Formula & Symmetry & Theory & Result \\
\hline
ZrPt$_{6}$Si$_{4}$ & P$\bar{6}$m2 & optB88-vdW & formation energy -0.69 eV per atom \\
CaZn$_{3}$O$_{4}$ & P$\bar{4}$3m & PET-OMAD-S (machine-learned potential) & shear modulus (Hill average) 28.12 GPa; Young's modulus (Hill average) 78.35 GPa; elastic constant C11 145.9 GPa; elastic constant C12 110.6 GPa; elastic constant C44 38.40 GPa; Poisson's ratio (Hill average) 0.393 \\